Compound, Symmetry, System, Method, Remark, Result
ReMo3S7Te, Pm, -, r2SCAN+D3(BJ), -, electronic DOS in a window of about ±0.4 eV centered on the Fermi energy 0.262 states/eV per atom; electron spin polarization in an energy window around EF 11.18 %; maximum local spin moment 0.399 Bohr magnetons
GaPtZr, P-62c, "substitutional Sc on the Zr site (Sc_Zr), on 1 of 12 sublattice sites", r²SCAN, -, electronic DOS in a window of about ±0.4 eV centered on the Fermi energy 0.358 states/eV per atom
MoP, P3m1, "Zr substituting for Mo, 1 in 18", HSE, -, electronic DOS in a window of about ±0.4 eV centered on the Fermi energy 0.335 states/eV per atom
AuIn2, Fm-3m, "Mn substituting for In, 1 in 16", GGA-PBEsol, -, electronic DOS in a window of about ±0.4 eV centered on the Fermi energy 0.358 states/eV per atom; electron spin polarization in an energy window around EF -6.17 %; total spin moment per cell 4.356 Bohr magnetons; maximum local spin moment 4.188 Bohr magnetons
Rh5ZrSi, P4/mmm, "neutral antisite Rh on the Si sublattice (Rh_Si), 28-atom supercell", r²SCAN, -, electronic DOS in a window of about ±0.4 eV centered on the Fermi energy 0.924 states/eV per atom
Rh3Ti4, R-3, "neutral vacant Ti site (Va_Ti) (next to 7 Rh and 1 Ti), 28-atom supercell", HISS, -, electronic DOS in a window of about ±0.4 eV centered on the Fermi energy 0.625 states/eV per atom
Hf3Nb3TiC7, Cm, "neutral Nb-on-Hf antisite (site 3 of 3), 42-atom cell", optB86b-vdW, -, electronic DOS in a window of about ±0.4 eV centered on the Fermi energy 0.278 states/eV per atom
Mo3Ta, P4/mmm, "neutral antisite Ta on the Mo sublattice (Ta_Mo) (next to 8 Mo), 32-atom supercell", GGA-PBEsol, -, electronic DOS in a window of about ±0.4 eV centered on the Fermi energy 0.529 states/eV per atom
Co3Ru3Ta2, P-4m2, "substitutional Nb on the Ta site (Nb_Ta) (next to 8 Co and 4 Ru), on 1 of 8 sublattice sites", HSE, -, electronic DOS in a window of about ±0.4 eV centered on the Fermi energy 0.621 states/eV per atom
SnHf4Se8Te2, P3m1, -, MVS, -, electronic DOS in a window of about ±0.4 eV centered on the Fermi energy 0.083 states/eV per atom
Al2Ni4TiSc, P4/mmm, -, BEEF-vdW, -, electronic DOS in a window of about ±0.4 eV centered on the Fermi energy 0.708 states/eV per atom
Al3CuTi2, P3m1, "substitutional Au on the Cu site (Au_Cu), on 1 of 4 sublattice sites", HSE, -, electronic DOS in a window of about ±0.4 eV centered on the Fermi energy 0.483 states/eV per atom
TaSn4S6Se4, P3m1, -, rev-vdW-DF2, -, electronic DOS in a window of about ±0.4 eV centered on the Fermi energy 0.187 states/eV per atom
CuSc4C2Sb, P-6m2, "substitutional Sn on the Sb site (Sn_Sb), on 1 of 4 sublattice sites", r²SCAN, "doubtful: the cells may differ in a second way, such as a distortion that only some of them made, so their differences needn't come from the stated change", electronic DOS in a window of about ±0.4 eV centered on the Fermi energy 0.472 states/eV per atom
GaZr4PN2, P-6m2, "substitutional C on the N site (C_N), on 1 of 8 sublattice sites", HSE, -, electronic DOS in a window of about ±0.4 eV centered on the Fermi energy 0.218 states/eV per atom
In4SnMgS8, R3m, "substitutional Pb on the In site (Pb_In) (6-fold site), on 1 of 8 sublattice sites", AM05, -, electronic DOS in a window of about ±0.4 eV centered on the Fermi energy 0.158 states/eV per atom
Sc4AsSb3, Cmmm, "Sn substituting for Sb (site 2 of 2), 1 in 12", HSE, -, electronic DOS in a window of about ±0.4 eV centered on the Fermi energy 0.148 states/eV per atom
CuSc2Si3, Fmmm, -, r²SCAN, -, electronic DOS in a window of about ±0.4 eV centered on the Fermi energy 0.328 states/eV per atom
V5TaSi2, P-4m2, -, MS1, -, electronic DOS in a window of about ±0.4 eV centered on the Fermi energy 1.118 states/eV per atom; enthalpy of mixing ΔH_mix from the Pm-3n end members V3Si and Ta3Si 27.29 meV per atom
Al2CuAg2, R-3m, "neutral Cu self-interstitial (Cu_i), 35-atom supercell", LDA, "doubtful: the cells may differ in a second way, such as a distortion that only some of them made, so their differences needn't come from the stated change", electronic DOS in a window of about ±0.4 eV centered on the Fermi energy 0.272 states/eV per atom
Rh4SrSi3, P4/mmm, "neutral vacant Si site (Va_Si) (8-fold site), 32-atom supercell", GGA-PBEsol, -, electronic DOS in a window of about ±0.4 eV centered on the Fermi energy 0.468 states/eV per atom
NiCaAsN, P4/nmm, -, GGA-PBEsol, -, electronic DOS in a window of about ±0.4 eV centered on the Fermi energy 0.371 states/eV per atom
Ta2Nb3Ti2C7, Cm, "neutral vacant C site (Va_C) (site 3 of 7), 42-atom supercell", GGA-PBEsol, -, electronic DOS in a window of about ±0.4 eV centered on the Fermi energy 0.328 states/eV per atom
NiSrAs2, C2/c, "substitutional P on the As site (P_As) (4-fold site), on 1 of 16 sublattice sites", r²SCAN, -, electronic DOS in a window of about ±0.4 eV centered on the Fermi energy 0.389 states/eV per atom
SrMg6La5, C2/m, "neutral Mg vacancy (next to 6 La, 6 Mg and 2 Sr), 24-atom cell", TASK, -, electronic DOS in a window of about ±0.4 eV centered on the Fermi energy 0.916 states/eV per atom
Pt9Ca2Sr, R-3m, "substitutional Na on the Sr site (Na_Sr), on 1 of 4 sublattice sites", r²SCAN, -, electronic DOS in a window of about ±0.4 eV centered on the Fermi energy 0.532 states/eV per atom
orthorhombic PtSi, -, "substitutional Cu on the Pt site (Cu_Pt), x_Cu = 12.5%", r²SCAN, -, electronic DOS in a window of about ±0.4 eV centered on the Fermi energy 0.247 states/eV per atom
W2Si3C5, Imm2, -, GGA-PBEsol, -, electronic DOS in a window of about ±0.4 eV centered on the Fermi energy 0.378 states/eV per atom
Heusler AlCo2Nb, -, "substitutional Cd on the Co site (Cd_Co), x_Cd = 25%", r²SCAN, -, electronic DOS in a window of about ±0.4 eV centered on the Fermi energy 0.390 states/eV per atom; electron spin polarization in an energy window around EF 16.69 %; total spin moment per cell 3.262 Bohr magnetons; maximum local spin moment 1.417 Bohr magnetons
Ti2Co3Ni, R-3m, "Sc substituting for Ti, 1 in 8", HSE12, "doubtful: the cells may be in different spin or electronic states, so their differences needn't come from the stated change", electronic DOS in a window of about ±0.4 eV centered on the Fermi energy 0.392 states/eV per atom
Hf3Ti5Zn2, Amm2, -, BEEF-vdW, -, electronic DOS in a window of about ±0.4 eV centered on the Fermi energy 1.234 states/eV per atom
Sn2Pd9Hf, P4/mmm, "substitutional Al on the Sn site (Al_Sn), on 1 of 4 sublattice sites", vdW-DF2, -, electronic DOS in a window of about ±0.4 eV centered on the Fermi energy 0.307 states/eV per atom